First-principles data

Formula & Case & Theory & Height of O above the clean surface's top atoms [Å] & Distance from O to the nearest Ti [Å] & Bader charge of O [e] \\
\hline
atomic O on the TiN(100) surface & 1.4 O atoms/nm², most stable site & rev-vdW-DF2 & 2.13 & 1.66 & -0.90 \\